compound & space group & case & theory & remark & result \\
\hline
Ce2 Co2 Ge3 Si3 & #5 & - & HSE06 & - & calculated band gap 0.00 eV \\
Ag1 Al1 S4 Sn1 & #82 & +1.6% biaxial strain in the (001) plane, other dimensions held & r²SCAN & - & mean distance to the nearest neighbour 2.334 Å; shortest distance from Sn to its first shell of neighbours 2.424 Å; longest distance from Sn to its first shell of neighbours 2.424 Å \\
In4C2SSe & I-4 & - & PBEsol & - & volume 21.0 Å³/atom \\
Au1 O2 Rb1 & #63 & - & r²SCAN & - & mean electronic relative permittivity 3.350; long-wavelength refractive index (mean over directions) 1.830 \\
Cr7Ge & Pm-3 & +1% biaxial strain in the (001) plane & HSE06 & - & volume 11.6 Å³/atom \\
Zr2TaSiC4 & P3m1 & - & rev-vdW-DF2 & - & density of states within about 0.2 eV of the Fermi level 0.387 states/eV per atom \\
Ni1 Y1 & #221 & on the lattice of YPt & r²SCAN & - & net moment 0.00 μB/atom \\
Na2 Pt1 Se2 & #36 & -1.2% uniaxial strain along [010] & r²SCAN & - & volume 22.4 Å³/atom \\
KLiMg2As2 & P4mm & - & r²SCAN & - & hole mass (harmonic mean over directions) 0.697 m_e \\
B1 Cl2 Cs1 O3 Zn2 & #155 & - & LDA & - & energy of formation -2.03 eV/atom \\
C1 Ge3 Sn2 V2 & #25 & on the lattice of Sn2Si2CGe3 & r²SCAN & doubtful; without LO-TO splitting & top optical phonon 543 cm-1 \\
ordered Hg0.75Zn0.25Se & #160 & -1% biaxial strain in the (11-20) plane & r²SCAN & - & lowest optical phonon at the zone centre (negative if imaginary) 15.77 cm⁻¹ \\